DFT results

compound	case	functional	remark	result
interstitial C near the interface of nitrided SiO2 on the polar faces of 4H-SiC	1.2 Å into the amorphous SiO2 from interface 1, the Si face, (0001), of 4H-SiC against nitrided SiO2, bonded to 1 C + 1 H at charge +2, bonded to 1 C + 1 H + 2 Si at charge -2	hybrid DFT (HSE06)	one site in one model; one charge is only metastable; the defect moves or rebonds away from this site; this method missed its lab check	transition level above valence band of 4H-SiC (0/-1) 3.16 eV; transition level below conduction band of 4H-SiC (0/-1) -0.02 eV; transition level above valence band of amorphous SiO2 (0/-1) 5.71 eV; transition level below conduction band of amorphous SiO2 (0/-1) 1.76 eV
clean rhenium (0001) surface	ordered monolayer of the phosphonic acid C12H27O3P (R-PO(OH)2 → RPO3H* + ½ H2, R = dodecyl), 3.81 molecules per nm², 1 per cell	rev-vdW-DF2	this kind of calculation missed its lab check; such changes were mostly too negative	change in work function on coating -2.40 eV
zinc-blende Si₀.₅Ge₀.₅	Nb(Si), an ordered alloy, charge -1, spin 1, about Td symmetry, nucleus: Si with 4 Ge at 2.40 Å, 6.79 Å from the atom with the most spin, mean of 12 alike, the higher in isotropic coupling's size of 2 such	r2SCAN on HSE06 geometries	the isotropic part lacks core polarization	isotropic ²⁹Si hyperfine coupling a 0.67 MHz; axial ²⁹Si hyperfine coupling b (A∥ = a + 2b) 0.05 MHz
gas-phase conversion of IrH(PF₃)₄ to IrCl(PF₃)₄ via protonolysis by HCl with release of H₂	-	r2SCAN-D4//ωB97X-D3(BJ)	the same calculation in ωB97M-V missed its lab check on activation energies; a lower saddle may exist	activation enthalpy at 298 K (from separated reactants, singlet path) 177.1 kJ/mol
wz-AlN:Li,P with 12.5% Li and 12.5% P as percentages of all cation sites	stress-free, one quasi-random Al36Li6P6N48 cell, uniform polarization reversal through the layered hexagonal structure	HSE06 on r2SCAN+rVV10 geometries	-	theoretical band gap (at the transition state) 1.68 eV
non-crystalline In–Ga–Zn oxide with [In]:[Ga]:[Zn] = 1:2:1	O atom (bonded to 2 In and 1 Ga; 3.72 Å from the defect) at interstitial H (charge -1; as a hydroxyl; nearest metals Ga at 2.2 Å, Zn at 2.4 Å, Zn at 2.5 Å, Ga at 2.5 Å and Zn at 2.6 Å)	DFT (r2SCAN)	such values missed their lab check; a learned potential made the glass; metals trap two of the electrons, and in HSE06 such forms are almost never as stable as charge +1; includes a lasting rearrangement of the glass	quadrupole coupling C_Q of ¹⁷O 5.08 MHz; field-gradient asymmetry η 0.28
isolated Co atom on a WSe₂ monolayer under 3% in-plane biaxial tensile strain	-	r2SCAN+rVV10	this method missed its lab check on barriers; the adatom is metastable, as it's lower once it enters or rearranges the surface; assumes that the spin changes freely along the path	hopping diffusion barrier in the easiest direction 0.727 eV
SiH₃CH₃* → CH₃* + SiH₃* on tetragonal MoSi₂(112) (Si-terminated) with 9.7 CO/nm² preadsorbed	1.24 nm² cell	harmonic transition-state theory on RPBE//rev-vdW-DF2	the surface itself rearranges; the layer rearranges into a lower form than its reference; an adsorbed state may be short-lived; the layer has a lower arrangement that the search missed; the barrier may be too high, as the path starts above the reactants' lowest state; counts from the reactant's rearranged layer; the top may be too high, as its layer is in a higher form than the reactant's; may include a further rebuilding of the surface; only an estimate, as no saddle converged; the reactant is unbound in this method, so this means little	log10 of the forward rate constant in s⁻¹ (200 °C) -21.0; log10 of the forward rate constant in s⁻¹ (300 °C) -15.3; log10 of the forward rate constant in s⁻¹ (400 °C) -11.3